DFT results

crystal; space group; functional; optical dielectric constant (real part, 633 nm); imaginary part of the dielectric function at 633 nm
Sr3Au2Bi2; C2/m; r2SCAN+rVV10; 7.8; 8.3
Sr2Au9Bi; R-3m; DFT (r2SCAN); -9.1; 20
La2NiAuN; P4/mmm; DFT (r2SCAN); -2.7; 16
SrAu2Ga3; C2/m; DFT (r2SCAN); -11; 16
Ni7In2GaAs2; C2/m; DFT (r2SCAN); -9.6; 20
Ba2PdSi3; Fmmm; DFT (r2SCAN); 2.2; 6.6
Ti8Rh3Pd; P4/mmm; DFT (r2SCAN); 3.1; 35
Y3NiIr2In3; P-62m; DFT (r2SCAN); -0.74; 18
Zr6PtBi; Pm-3; DFT (r2SCAN); -18; 26
Hf3Se; Cmcm; DFT (r2SCAN); 4.2; 27
HfNbSn4; I4/mcm; DFT (r2SCAN); 3.9; 23
Zr3Ag5; P4/mmm; DFT (r2SCAN); -16; 24
Cu4ZnGe; Cmcm; DFT (r2SCAN); -17; 15
Y2AgIn3; P3m1; DFT (r2SCAN); 2.1; 28
Heusler LaAu2In; Fm-3m; DFT (r2SCAN); -11; 8.1
MoPt2; Cmcm; DFT (r2SCAN); 8.0; 34
Y5RuRh2; Pbam; DFT (r2SCAN); 4.0; 22
NiIr2Zn; Cm; DFT (r2SCAN); -5.5; 33
Sc3ZrIr4; R-3m; DFT (r2SCAN); -5.7; 13
Au6Zn2Ga; C2/m; DFT (r2SCAN); -18; 12
ZrNi2B2; I4/mmm; DFT (r2SCAN); -5.8; 16
SrCo2Zn3; P6/mmm; DFT (r2SCAN); -8.0; 21
Y2AgSe; Cmcm; DFT (r2SCAN); -5.4; 7.3
Sc4Pd15Bi; P4/mmm; DFT (r2SCAN); 16; 26
Sc5RhPd2; Pbam; DFT (r2SCAN); -3.4; 16
Ta2PtCu; Pmm2; DFT (r2SCAN); 8.3; 22
CaPdAuGa2; P4/nmm; DFT (r2SCAN); -15; 17
NiHg; Pm-3m; DFT (r2SCAN); -1.7; 9.4
Pd2AgGa8; C2/m; DFT (r2SCAN); -18; 34
TbRu2P2; I4/mmm; DFT (r2SCAN); 5.0; 14
Ti4Rh5Ga; P4/mmm; DFT (r2SCAN); 7.4; 13
VMnAs; P4/nmm; DFT (r2SCAN); 1.4; 18